{"compound": "SrCO3", "space_group": "Ama2", "system": "(110) surface, 10.7 Å film", "method": "LDA", "electron affinity χ [eV]": 1.03}
{"compound": "MgCu2GeSe4(100) surface", "space_group": "I-42m, no. 121", "system": "film thickness 14.3 Å", "method": "HISS", "electron affinity χ [eV]": 5.24}